r²SCAN shifted to the HSE06 gap predicts that K7CaLu2B15O30 (space group R32) has a photon energy hν at the 1 per micron onset of direct absorption of 6.99 eV, a calculated absorption onset energy minus bandgap of 0.80 eV, a photon energy hν at the 10 per micron onset of direct absorption of 8.12 eV, an α at 589 nm (direct transitions only) of 0.00 per μm and an ideal solar conversion efficiency of a 0.5 micron thick PV cell without phonon-assisted absorption of 0.0 %.
r2SCAN meta-GGA predicts that Bi2LuO4I (space group #123) has a main component Vzz of the EFG tensor at I of 15.9 ×10²¹ V/m², an EFG asymmetry parameter η at the I site of 0.00, a modulus of the iodine nuclear quadrupole coupling e²Qq/h of 265 MHz and a highest NQR transition frequency for I of 79.5 MHz.